Calculated properties

Compound & Case & Functional & Remark & ¹⁷O isotropic hyperfine coupling constant [MHz] & Anisotropic ¹⁷O hyperfine coupling constant b (A∥ = a + 2b) [MHz] & ¹⁷O quadrupole coupling constant [MHz] & Atomic spin population (Voronoi partitioning) [electrons] \\
\hline
alpha-quartz SiO$_{2}$ & oxygen–silicon divacancy, charge +1, spin 1/2, about C1 symmetry, nucleus: O with 2 Si at 1.58 to 1.62 Å, 2.39 Å from the atom with the most spin & DD-PBE0 on HSE06 geometries & this charge is never the stable one & -6.79 & -6.05 & -5.11 & 0.029 \\